First-principles data

[PBEsol] Rh3BSn (P4/mbm): elastic stiffness constant C33 = 359.6 GPa, elastic stiffness constant C44 = 63.93 GPa, Poisson's ratio (Hill) = 0.348, aggregate compressional wave velocity V_P = 5.546 km/s, isotropic aggregate V_S = 2.676 km/s, Debye temperature derived from elastic moduli = 374.2 K
[PBEsol] PdRh4Mg5 (P4/mmm, no. 123), (110)-oriented surface, film thickness 6.6 Å: work function = 4.43 eV
[r2SCAN] Sn4FeMn (I422, no. 97), Cd_Mn center, 1-in-4 replacement: a = 6.815 Å, unit cell dimension c = 5.407 Å, average bond length at the dopant site (10 nearest neighbors) = 2.975 Å, per-atom volume change ΔV/V_0 = 4.129 %
[r2SCAN] Pb2CaO2Cl2, isolated sheet: E_vac − E_CBM = 2.80 eV
[LDA] PuOsB4 (Cmmm), (010) surface, 9.4 Å film (remark: not the ground state): total magnetic moment per atom = 0.69 μ_B/atom
[PET-OMat-S (machine-learned potential)] YRu2GeSi (I4mm): cell volume per atom = 17.3 Å3/atom
[r2SCAN] Ti5HfC3 (C2/m, no. 12), Zr_Hf center, 1-in-4 replacement: a = 9.713 Å, lattice parameter b = 7.073 Å, unit cell dimension c = 7.985 Å, average bond length at the dopant site (3 nearest neighbors) = 2.224 Å, per-atom volume change ΔV/V_0 = 0.259 %
[r2SCAN] Co7Cr (Fm-3m, no. 225), neutral V_Cr center, cell size N_atoms = 32 (remark: doubtful): total magnetic moment per cell = 55.06 Bohr magnetons